Simulation summary

Compound  Space group  Theory  Net magnetic moment [μB/atom]
Ti2Ga5Ge  P42/nnm  r²SCAN  0.0